Computed values

1. CdxMg1−xGeAs2 (x = 0.25) (I-42d), random mixed crystal: r2SCAN+rVV10 formation energy -0.29 eV per atom
2. GdAlxSc1−xO3 (x = 0.5) (Pnma), random mixed crystal: r2SCAN formation energy -3.66 eV per atom